First-principles data

* Co$_{2}$Fe$_{3}$(110) surface (space group P4/mmm), 7.9 Å film: r2SCAN meta-GGA workfunction 4.89 eV
* MoTaV(100) surface (space group P4/nmm), 7.8 Å film: r2SCAN meta-GGA workfunction 3.88 eV
* MoTa(110) surface (space group P4mm), 4.5 Å film: DFT (PBEsol) workfunction 4.59 eV
* MgSc2Ir (space group P4/mmm), (110) surface, 8.8 Å film: r2SCAN+SOC workfunction 3.60 eV
* PbZnSe2 (space group P63mc), sheet, 2 layers: rev-vdW-DF2 (remark: doubtful: the k-mesh, or the interpolation on it, may be too coarse) workfunction 2.92 eV
* YMnFeGe2, (100)-oriented film, about 8 Å thick, with Cu for the outermost Mn: HSE06 hybrid DFT (remark: doubtful) workfunction 4.06 eV
* MoRu2Al (space group P4/mmm), (110) surface, 4.2 Å film: r2SCAN meta-GGA workfunction 4.80 eV
* LaNiSiN (space group P4/nmm), (100) surface, 3.8 Å film: optB86b-vdW workfunction 3.18 eV
* VNbO4 (space group I41/a), (001) surface, 10.1 Å film: WC workfunction 4.52 eV
* UAl3 (space group Pm-3m), (111) surface, 4.9 Å film: PBEsol+SOC (remark: not the ground state) workfunction 3.75 eV
* ZrSeTe, sheet: DFT-LDA workfunction 5.18 eV
* Co$_{2}$Ni$_{2}$Pt, (001)-oriented film, about 8 Å thick ({110} on the underlying tetragonal axes), with Fe for the outermost Co: r2SCAN meta-GGA workfunction 3.83 eV
* CuMnPt$_{3}$(010) surface (space group Cmcm), 9.2 Å film: HSE12s (remark: not the ground state) workfunction 5.64 eV
* CuSb$_{2}$Yb(100) surface (space group P4/nmm), 12.9 Å film: DFT (PBEsol) workfunction 4.01 eV
* Cr4Ni (space group Fmmm), (010) surface, 7.7 Å film: N12 workfunction 4.43 eV
* Al$_{2}$Ca$_{3}$Si$_{2}$(010) surface (space group Immm), 6.7 Å film: HSE06 hybrid DFT workfunction 3.47 eV
* SrAu5Zn (space group I-4m2), (100) surface, 10.7 Å film: r2SCAN-L workfunction 4.40 eV
* SnTe$_{5}$, (100)-oriented film, about 11 Å thick: PBEsol+SOC workfunction 4.97 eV
* AsSc$_{2}$Se(11$\bar{2}$0) surface (space group R$\bar{3}$m), 9.5 Å film: r2SCAN meta-GGA workfunction 3.32 eV
* ScPdIn2, (001) film, about 11 Å thick (on the ordered crystal's own axes): HSE06 hybrid DFT workfunction 3.93 eV
* Y2Ni2Sn, (010) film, about 11 Å thick, with Pd for the outermost Ni: r2SCAN meta-GGA workfunction 3.78 eV
* YAl (space group Pm-3m), (110) surface, 5.0 Å film: DFT (PBEsol) workfunction 3.19 eV
* AgGe$_{2}$Hf(100) surface (space group P4/nmm), 3.8 Å film: TASK workfunction 4.25 eV
* IrSb(11$\bar{2}$0) surface (space group P6$_{3}$/mmc), 8.0 Å film: DFT (PBEsol) workfunction 4.97 eV
* O$_{6}$PdPtSr(11$\bar{2}$0) surface (space group P312), 7.8 Å film: mBEEF workfunction 6.71 eV
* Mn$_{2}$Te$_{3}$(10$\bar{1}$1) surface (space group P6$_{3}$/mcm), 8.1 Å film: DFT (PBEsol) workfunction 4.54 eV
* AlCaGa$_{3}$(100) surface (space group I4mm), 8.6 Å film: DFT (PBEsol) workfunction 4.02 eV
* NbS2, sheet: DFT (PBEsol) workfunction 5.41 eV
* MoNb$_{8}$V$_{2}$, (100)-oriented film, about 8 Å thick (on the ordered crystal's own axes), with Ta for the outermost V: mBEEF workfunction 3.81 eV
* BiIn$_{4}$(010) surface (space group C2/m), 4.7 Å film: HSE06 hybrid DFT (remark: doubtful) workfunction 4.34 eV
* Ga$_{2}$Mo$_{2}$Ti(101) surface (space group P4/mbm), 9.1 Å film: DFT (PBEsol) (remark: doubtful: the cells may differ in a second way, such as a distortion that only some of them made, so their differences needn't come from the stated change) workfunction 4.01 eV
* PtSc$_{6}$Se$_{2}$(10$\bar{1}$0) surface (space group P$\bar{6}$2m), 19.4 Å film: HSE06 hybrid DFT workfunction 3.30 eV